Calculated properties

formula, case, method, shortest bond from adsorbate Ru to surface Ru [Å], shortest bond from adsorbate O to surface Ru [Å], longest Ru-O bond length within the adsorbate [Å]
RuO2 adsorbed on Ru(0001) precovered with 5.9 N per nm², 1.02 nm² cell, rev-vdW-DF2, 2.52, 2.05, 1.79